Computed values

Q: What does r²SCAN give for VAlGd3S7 (P63)?
A: The rms displacement along one axis at 0 K (Gd) is 0.036 Å, the rms displacement along one axis at 0 K (Al) is 0.050 Å, the rms displacement along one axis at 0 K (V) is 0.043 Å and the rms displacement along one axis at 0 K (S) is 0.050 Å.

Q: What does r2SCAN+rVV10 and r2SCAN give for Ge2P2S6 (Pc)?
A: The mean longitudinal polar phonon is 25 meV.